* AlCuNi in P3m1, neutral Cu on the Ni site, 27 atoms/cell: RPBE density of states within about 0.4 eV of the Fermi level 0.538 states/eV per atom
* ilmenite-type MgSnO3 in R-3, (11-20) surface, 7.9 Å film: PBE electron affinity 5.49 eV
* RuCoNi2Si8 in P4/mmm, Al substituting for Ni, 1 in 4: PBE lattice constant a 5.563 Å, lattice constant c 5.484 Å, mean distance from the doped site to its 8 nearest neighbours 2.570 Å, change in volume per atom 3.414 %
* YScNb2O8 in P2, neutral Y-on-Nb antisite (6-fold site), 24-atom cell: SCAN net spin moment of the cell 2 μB, largest spin moment on one atom 0.300 μB
* BaO₆PbSnTi in Imm2: MACE-MPA-0 (machine-learned potential) elastic Debye temperature 303.6 K
* SiSn in P3m1: PET-MAD-S 1.6 (machine-learned potential) energy of formation 0.13 eV/atom
* TaW in P2/m, (010) surface, 20.4-Å-thick slab: PBEsol surface energy 3.09 J/m2
* MnO₄W in P2/c, (001) surface, 10.0-Å-thick slab: r2SCAN ionization energy 5.65 eV